When carbon incorporated on the nitrogen sublattice (next to 1 Ge and 3 Si) in GeSi₂N₄ (space group #74) (1 of 16 replaced) is calculated with r²SCAN, the calculated largest energy gap near the Fermi level is 1.012 eV and the calculated ε(lowest unoccupied) − ε(highest occupied) is 0.090 eV.